First-principles data

KAuCdS2 (P2/c) by GGA-PBEsol → formation energy -0.69 eV/atom
Zn₂PbTe₄ (I4̄2m) by PBEsol+D3(BJ) (remark: doubtful: it includes the strain energy of another functional's geometry) → formation energy -0.09 eV/atom
MgFePd₆ (I4mm) by GGA-PBEsol → formation energy -0.27 eV/atom
NbCoGe (Pnma) by LAK (remark: doubtful: it includes the strain energy of another functional's geometry) → formation energy -0.29 eV/atom
TiMo2Ge2 (P4/mbm) by TM (remark: doubtful: it includes the strain energy of another functional's geometry) → formation energy -0.33 eV/atom
TaV2Si6 (C222) by MACE-MPA-0 (machine-learned potential) → formation energy -0.47 eV/atom
WSn₂ (Fddd) by r2SCAN+rVV10 → formation energy 0.22 eV/atom
MgSc₂SiN₄ (I4̄2m) by RPA@r2SCAN → formation energy -1.40 eV/atom